DFT results

* orthorhombic Ir₅Rh₄(0 0 1) surface [Immm], t_film = 17.1 Å: PBEsol E_vac − EF 5.51 eV
* tetragonal Co₂HfSc(1 1 0) surface [P4/mmm], t_film = 6.6 Å: r²SCAN E_vac − EF 4.16 eV
* orthorhombic LaRhSn₂(0 0 1) surface [Cmcm], t_film = 9.2 Å: LDA E_vac − EF 4.28 eV
* tetragonal GaIr₂Ta(1 0 0) surface [I4/mmm], t_film = 6.0 Å: HSE06 E_vac − EF 4.86 eV
* rhombohedral BaCd₂Ge₂Li₂(101̄1) surface [R3̄m], t_film = 11.7 Å: HSE06 (remark: doubtful: this k-mesh is coarse for a metal) E_vac − EF 3.34 eV
* rhombohedral CuIrSrZn(112̄0) surface [R3m], t_film = 6.4 Å: PBEsol E_vac − EF 3.67 eV
* Ca2RuSi2 [C2/m], (001) surface, 8.8 Å film: r²SCAN E_vac − EF 2.99 eV
* monoclinic Pt₂Si₂Zn(1 1 0) surface [C2/m], t_film = 16.5 Å: optB88-vdW E_vac − EF 4.96 eV